Calculated properties

Ge3C [P63mc], neutral Ge-on-C antisite, 32-atom cell | r²SCAN | density of electronic states g(E) within roughly 0.4 eV on either side of the Fermi level 0.120 states/eV per atom
HfTi3N4 [R-3m], neutral V_Hf defect, 32-atom cell | LAK | density of electronic states g(E) within roughly 0.4 eV on either side of the Fermi level 0.346 states/eV per atom
HfTiN [Cmmm] | r²SCAN | density of electronic states g(E) within roughly 0.4 eV on either side of the Fermi level 0.436 states/eV per atom
W2MoCrC4 [Pmm2], Re_W defect (site 1 of 2), 25% Re | r²SCAN | density of electronic states g(E) within roughly 0.4 eV on either side of the Fermi level 0.196 states/eV per atom
HfN [I4/mmm] | SCAN | density of electronic states g(E) within roughly 0.4 eV on either side of the Fermi level 0.296 states/eV per atom
Ti4C3N [Pm-3m] | LAK | density of electronic states g(E) within roughly 0.4 eV on either side of the Fermi level 0.220 states/eV per atom
Hf2Zr3N5 [Immm] | GGA-PBEsol | density of electronic states g(E) within roughly 0.4 eV on either side of the Fermi level 0.300 states/eV per atom
BaPb3 [R-3m] | GGA-PBE | density of electronic states g(E) within roughly 0.4 eV on either side of the Fermi level 0.468 states/eV per atom
WHfO4 [Pmmm] | optB86b-vdW | density of electronic states g(E) within roughly 0.4 eV on either side of the Fermi level 0.495 states/eV per atom
Li2MgBi [P4/mmm], In_Bi defect, 1 in 8 | RPBE (remark: doubtful) | density of electronic states g(E) within roughly 0.4 eV on either side of the Fermi level 0.307 states/eV per atom
ZrCl3 [P63/mcm], neutral Zr_i defect, 24-atom cell | PBE+D3(BJ) | density of electronic states g(E) within roughly 0.4 eV on either side of the Fermi level 0.494 states/eV per atom
BaSrRu2O6 [Amm2], neutral V_O defect (site 3 of 4), 30-atom cell | LDA | density of electronic states g(E) within roughly 0.4 eV on either side of the Fermi level 0.601 states/eV per atom
Zr2Ti2Mg3Cd [I4mm], Ta_Zr defect (site 2 of 2), 10% Ta | GGA-PBEsol | density of electronic states g(E) within roughly 0.4 eV on either side of the Fermi level 0.728 states/eV per atom
Ge5SnSiC5 [Pm] | GGA-PBEsol | density of electronic states g(E) within roughly 0.4 eV on either side of the Fermi level 0.142 states/eV per atom
Sn2Si4C5Ge [Cm], B_Si defect (site 1 of 4), 1 in 12 | r²SCAN | density of electronic states g(E) within roughly 0.4 eV on either side of the Fermi level 0.020 states/eV per atom
FeCo8Se8 [Fm-3m] | GGA-PBEsol | density of electronic states g(E) within roughly 0.4 eV on either side of the Fermi level 0.567 states/eV per atom
ZrNi4Sn [F-43m] | r²SCAN | density of electronic states g(E) within roughly 0.4 eV on either side of the Fermi level 0.833 states/eV per atom
TaNb3Se8 [P2/m], neutral V_Se defect (site 2 of 4), 24-atom cell | WC | density of electronic states g(E) within roughly 0.4 eV on either side of the Fermi level 0.613 states/eV per atom
Zr3TaAl2C2 [P3m1], N_C defect (next to 6 Zr), 1 in 8 | GGA-PBEsol | density of electronic states g(E) within roughly 0.4 eV on either side of the Fermi level 0.360 states/eV per atom
Cu [Fm-3m] | GGA-PBE | density of electronic states g(E) within roughly 0.4 eV on either side of the Fermi level 0.327 states/eV per atom
Li4Fe4S4TeSe3 [P3m1] | GGA-PBE | density of electronic states g(E) within roughly 0.4 eV on either side of the Fermi level 0.784 states/eV per atom | mixing energy relative to LiFeSSe and LiFeSTe in the P3m1 structure -7.195 meV per atom
W2HfMoS4Se4 [Pm] | PBE+D3(BJ) (remark: doubtful) | density of electronic states g(E) within roughly 0.4 eV on either side of the Fermi level 0.327 states/eV per atom
ScLiSn [F-43m], Zn_Li defect, 1 in 8 | revPBE | density of electronic states g(E) within roughly 0.4 eV on either side of the Fermi level 0.266 states/eV per atom
Pd5InP [P4/mmm], neutral P interstitial, 28-atom cell | GGA-PBE | density of electronic states g(E) within roughly 0.4 eV on either side of the Fermi level 0.394 states/eV per atom